With r²SCAN+rVV10, we obtain for AgYAl4 (space group Immm) a density of states within about 0.2 eV of the Fermi energy of 0.385 states/eV per atom.